{"formula": "Ge5Sb3", "sg": "Pm-3m", "xc": "PET-OMat-S (machine-learned potential)", "ΔHf [eV per atom]": 0.21}
{"formula": "In3PdMg12", "sg": "No. 123", "case": "neutral Pd_In center (site 2 of 2), 32-atom host supercell", "xc": "vdW-DF-C09", "density of electronic states g(E) within roughly 0.4 eV on either side of the Fermi level [states/eV per atom]": 0.409}
{"formula": "Pd3Ca2", "sg": "No. 64", "case": "(110) surface, 7.0 Å slab", "xc": "MS-PBEl", "density of electronic states g(E) within roughly 0.2 eV on either side of the Fermi level [states/eV per atom]": 0.443}
{"formula": "VHf2NaF11", "sg": "No. 12", "case": "neutral Va_F center (site 5 of 5), 30-atom host supercell", "xc": "HSE06 hybrid DFT", "mean outward displacement of first-shell atoms from the defect site [Å]": -0.057, "displacement d_max of the most displaced host atom [Å]": 0.275}
{"formula": "Cu2FeSiS4", "sg": "Pmn21", "xc": "PBEsol+DMFT", "maximum dynamically screened moment of a d shell in the paramagnetic state [μB]": 3.783, "largest instantaneous d-electron local moment [μB]": 3.822}
{"formula": "Mg4TeSe3", "sg": "Pm-3m", "xc": "DFT-LDA", "remark": "doubtful: it includes the strain energy of another functional's geometry", "energy relative to the composition-weighted average of MgSe and MgTe in their Fm-3m forms [meV per atom]": 43.90}
{"formula": "ordered W0.375Mo0.625", "sg": "No. 229", "case": "neutral v_Mo center (next to 2 Mo and 6 W), 32-atom host supercell", "xc": "r²SCAN+SOC", "density of electronic states g(E) within roughly 0.4 eV on either side of the Fermi level [states/eV per atom]": 0.494}
{"formula": "Zr2InAl", "sg": "I-4m2", "xc": "BLYP", "remark": "doubtful: it includes the strain energy of another functional's geometry", "ΔHf [eV per atom]": -0.27}
{"formula": "chalcopyrite SnCdAs2", "case": "P_As center, 1/20 substitution", "xc": "DFT-LDA", "remark": "doubtful: it includes the strain energy of another functional's geometry", "energy of substitution [eV]": 0.02}
{"formula": "Ba3Sb2P", "sg": "No. 189", "case": "Sn_Sb center, 25% Sn substitution", "xc": "LC-ωPBE", "net spin magnetisation per cell [μB]": 1, "largest single-site spin moment (m_max) [μB]": 0.253}
{"formula": "Y3MnAl3Ge2", "sg": "P-62m", "case": "(10-10) surface, 11.9 Å film", "xc": "optB88-vdW", "remark": "not the ground state", "density of electronic states g(E) within roughly 0.2 eV on either side of the Fermi level [states/eV per atom]": 0.645, "spin polarisation near the Fermi level [%]": -44.14, "largest single-site spin moment (m_max) [μB]": 2.511}
{"formula": "SnPb4Se2Te3", "sg": "No. 42", "case": "Bi_Pb center (site 3 of 4), 1/12 substitution", "xc": "AM05", "remark": "doubtful: it includes the strain energy of another functional's geometry", "energy of substitution [eV]": 0.98}
{"formula": "ordered In0.5Ga0.5N", "sg": "No. 7", "case": "neutral v_Ga center (site 1 of 2), 32-atom supercell, referenced to the pure elements", "xc": "r2SCAN meta-GGA", "defect formation enthalpy ΔHf [eV]": 7.35}
{"formula": "β-Ni4Mo", "xc": "r2SCAN meta-GGA", "elastic tensor component C33 [GPa]": 328.2, "elastic tensor component C44 [GPa]": 142.3, "Poisson's ratio from the Hill-averaged bulk and shear moduli": 0.327, "longitudinal wave speed cL in a polycrystal [km s⁻¹]": 6.251, "isotropic aggregate VS [km s⁻¹]": 3.172, "elastic Debye temperature θD [K]": 471.3}
{"formula": "Pd3Co5", "sg": "No. 156", "xc": "BEEF-vdW", "computed band gap [eV]": 0.00}
{"formula": "GaCuZnBeS4", "sg": "No. 82", "xc": "DFT (PBEsol)", "volume [Å3/atom]": 17.4}